First-principles data

PET-OMAD-S (machine-learned potential) gives orthorhombic TaZr₂TiSi₈ (Amm2) a Hill shear modulus of 91.76 GPa, an E_Hill of 225.3 GPa, a Poisson's ratio (Voigt–Reuss–Hill average) of 0.227, a polycrystalline longitudinal sound velocity of 6.713 km s⁻¹, a S-wave velocity of the polycrystalline material of 3.988 km s⁻¹ and a Debye temperature (elastic) of 530.1 K.
PET-OMAD-S (machine-learned potential) predicts that TiWN2 (R-3m) (at 4.5 GPa) has a volume per atom of 9.5 Å³ per atom.
PET-OMat-S (machine-learned potential) gives Au3Sn (Fm-3m) (on the lattice of Au3Pb) (remark: without LO-TO splitting) a maximum zone-center phonon frequency (no LO-TO splitting) of 77 cm^-1.
PBE+U gives monoclinic TlCr₂CoO₆ (C2/m) a net spin moment of 0.00 μB/atom.
RPBE gives tetragonal K₂OsI₅Br (I4mm) a net spin moment of 0.22 μB/atom.
r2SCAN+SOC predicts that tetragonal ordered Ba₀.₅Ca₀.₅TiO₃ (P4/mmm) has a volume per atom of 12.1 Å³ per atom.
r²SCAN predicts that monoclinic Pb₃Ru₂S₇ (C2/m) (at 1 GPa) has a volume per atom of 21.3 Å³ per atom.
GW (G₀W₀@PBE) predicts that tetragonal ordered Sc₀.₅In₀.₅N (P4/mmm) (+1% uniaxial deformation along [001]) has a calculated direct band gap of 1.461 eV.